Calculated properties

With r2SCAN+D3(BJ)-ATM, we obtain for K₂Li₂SnTe₄ (space group Fmm2) (+3.6% biaxial strain in the (001) plane) an orientationally averaged electronic relative permittivity ε_r,∞ of 5.481 and an orientationally averaged refractive index in the long-wavelength limit of 2.341.

With HSE06, we obtain for MoSn₂ (space group I4/mcm) an enthalpy of formation of 0.0 eV atom⁻¹.